compound & symmetry & functional & remark & volume [Å³/atom] \\
\hline
orthorhombic TiIrAl$_2$ & Cmmm & PBEsol & doubtful: it relaxed to a cell whose proportions differ from the given one's by over 8% & 15 \\